Calculated properties

r²SCAN predicts that a (11-20)-oriented surface of IrF3 in R-3c (film thickness 9.9 Å) has an IP of 7.16 eV.

HSE06 gives a (100)-oriented surface of InGa3Al2P6 in C2 (film thickness 17.6 Å) an IP of 5.91 eV.

mTASK gives a (11-20)-oriented surface of MgCuAs in P6_3mc (film thickness 8.2 Å) an IP of 3.39 eV.

r²SCAN predicts that a (0001)-oriented surface of Lu2O3 in R-3c (film thickness 9.8 Å) has an IP of 3.43 eV.

PBEsol predicts that neutral V_S (site 1 of 2) in a sheet of ZrS2Br2 (30-site supercell) (remark: doubtful) has an IP of 6.23 eV.

HSEsol gives a sheet of ZrSHBr in R3m (2 layers) (remark: doubtful) an IP of 7.30 eV.

HSE06 gives a (10-11)-oriented surface of Li2CeN2 in P-3m1 (film thickness 10.7 Å) an IP of 3.82 eV.

r²SCAN predicts that a two-dimensional crystal of TiCl3 in C2/c (thickness 1 layer) has an IP of 5.68 eV.

PBEsol+D3(BJ) predicts that a (11-20)-oriented surface of Mg4SeTe3 in R3m (film thickness 11.2 Å) has an IP of 5.77 eV.

vdW-DF2 predicts that a (110)-oriented surface of Fr2RbLuF6 in Fm-3m (film thickness 13.6 Å) has an IP of 6.73 eV.

r²SCAN predicts that a (100)-oriented surface of KLiMgO2 in C2/m (film thickness 9.3 Å) has an IP of 4.57 eV.

r2SCAN+SOC gives a (11-20)-oriented surface of RbAlSbH in R3m (film thickness 4.4 Å) an IP of 3.73 eV.

HSE06 predicts that a (010)-oriented surface of Cs2BaCd2Te4 in C2/m (film thickness 7.1 Å) has an IP of 3.68 eV.

HSE06 gives a sheet of Pb5S2I6 in C2/m (3 layers) an IP of 6.32 eV.

GAM gives a two-dimensional crystal of CdMn2Br6 an IP of 6.48 eV.

HSE12 gives a (100)-oriented surface of Ag3PSe4 in Pmn2_1 (film thickness 15.7 Å) an IP of 6.09 eV.

HSE06 predicts that a (100)-oriented surface of Sr2AlBiO6 in I4/m (film thickness 11.1 Å) has an IP of 6.58 eV.

HSE06 gives a (11-20)-oriented surface of Mg2Zn3STe4 in R3m (film thickness 4.3 Å) an IP of 6.09 eV.

r²SCAN gives the (100) surface of Cu2O in Cmcm (7.4 Å film) an IP of 5.38 eV. Experiment gives Cu2O (Pn-3m) an ionisation energy of 5.15 eV (photoemission threshold).

LDA predicts that a two-dimensional crystal of Sc2Sb2Se3Te3 in Cm (thickness 1 layer) (remark: doubtful) has an IP of 5.12 eV.

r²SCAN gives a (010)-oriented surface of ZnSiO3 in Pnc2 (film thickness 3.6 Å) an IP of 6.39 eV.

r²SCAN gives the (001) surface of Ca3Ag2F8 in P2/m (9.6 Å film) an IP of 6.47 eV.

PBEsol predicts that a (010)-oriented surface of BaPdO3 in C2/m (film thickness 5.6 Å) has an IP of 4.60 eV.

r2SCAN+D3(BJ) predicts that a sheet of HfSSe in C2/m (5 layers) has an IP of 6.12 eV.

PBEsol predicts that a (010)-oriented surface of BeZnTe2 in Pna2_1 (film thickness 4.1 Å) has an IP of 5.78 eV.

r²SCAN gives a (110)-oriented surface of Sr2Zr3O8 in C2/m (film thickness 5.6 Å) an IP of 5.70 eV.

r2SCAN+rVV10 predicts that a two-dimensional crystal of W2S3Te (remark: doubtful) has an IP of 6.04 eV.

TM predicts that a two-dimensional crystal of CoI3 in R-3 (3-layer slab) has an IP of 5.50 eV.

HSE06 gives the (010) surface of Ga2Al2NP3 in Cm (5.5 Å film) an IP of 5.78 eV.

r²SCAN gives a (001)-oriented surface of In2ZrCl6 in C2/m (film thickness 11.5 Å) an IP of 6.87 eV.

r2SCAN+SOC predicts that a (11-20)-oriented surface of KIrS2 in R3m (film thickness 12.9 Å) has an IP of 3.38 eV.

HISS gives a two-dimensional crystal of H3CdSI3 in P1 (2-layer slab) (remark: doubtful) an IP of 6.12 eV.